Computed values

formula & system & theory & remark & result \\
\hline
Hf(NMe2)4 adsorbed on hydroxylated hexagonal La2O3(0001), with 10.0 OH per nm² & molecular adsorbate, areal density 0.83 nm⁻² & r²SCAN+rVV10 & one of several forms of this termination; the surface is metastable, as it has a lower form & shortest bond from adsorbate Hf to surface O 2.19 Å; shortest hydrogen bond (O-H···N, from the surface's H to the acceptor) 1.78 Å; largest change in Hf-N bond length on adsorption 0.238 Å; largest change in C-N bond length on adsorption -0.015 Å; largest change in C-H bond length on adsorption 0.013 Å \\
HfI$_4$ adsorbed on TiN(111) whose next N layer is made up entirely of O, with one H per three O, attached to O & molecular adsorbate, areal density 1.08 nm⁻² & rev-vdW-DF2 & an idealized termination & shortest bond from adsorbate Hf to surface O 2.03 Å \\
Hf(OMe)4 adsorbed on bare Cu2O(111) & molecular adsorbate, areal density 0.81 nm⁻² & r²SCAN+rVV10 & - & shortest bond from adsorbate Hf to surface O 2.10 Å; shortest bond from adsorbate O to surface Cu 1.87 Å; largest change in Hf-O bond length on adsorption 0.211 Å; largest change in C-O bond length on adsorption 0.043 Å \\
Hf(OEt)4 adsorbed on amorphous SiO2 with 2.1 OSiMe3 and 2.1 OH per nm² & molecular adsorbate, areal density 0.69 nm⁻² & r²SCAN+rVV10 & one small patch, and a learned potential made the glass; the surface is metastable, as it has a lower form & shortest bond from adsorbate Hf to surface O 2.43 Å; shortest hydrogen bond (O-H···O, from the surface's H to the acceptor) 2.05 Å; largest change in Hf-O bond length on adsorption 0.055 Å; largest change in C-O bond length on adsorption 0.015 Å \\
Hf(NMe2)4 adsorbed on Ir(111), with a quarter layer of O in fcc hollows (2×2) & molecular adsorbate, areal density 0.98 nm⁻² & vdW-DF2 & - & shortest bond from adsorbate Hf to surface O 2.23 Å \\
HfCl$_4$ on clean RuO$_2$(110) & molecular adsorbate, areal density 0.85 nm⁻² & vdW-DF2 & partly dissociated, with a bond stretched by over 18% & shortest bond from adsorbate Hf to surface O 2.12 Å \\